compound & case & theory & remark & result \\
\hline
S substituting for Si at the symmetric Σ3 [1-10] tilt grain boundary with (111) boundary plane in fluorite NiSi₂ & substituted for the most compressed Si atom, one solute atom per 0.88 nm² of grain boundary & r²SCAN & not checked against measurements; the solute relaxes over 1 Å off that site & segregation energy from a substitutional site in bulk NiSi2 (negative if bound) -0.25 eV \\
S substituting for Si at the metastable form of the coincidence interface of Si-terminated NiSi2(111) with N-terminated TiN(111) & one solute atom per 0.88 nm², matched at 7:12 surface cells, rotated by 10.9°, TiN strained by -2.8% and -2.8% & r²SCAN & not checked against measurements; an idealized interface, with no sites tried inside the TiN; the clean interface may be only metastable & segregation energy from a substitutional site in bulk NiSi2 (negative if bound) (most stable site) -1.27 eV \\